Simulation summary

compound & symmetry & system & method & calculated energy band gap [eV] \\
\hline
ordered In$_{0.5}$Ga$_{0.5}$Se$_{0.75}$Te$_{0.25}$ & P3m1 & +0.5% (0001) biaxial strain & HSE06 & 0.6 \\
ordered Ga$_{0.5}$Al$_{0.5}$Sb & P3m1 & - & HSE06@PBE & 0.8 \\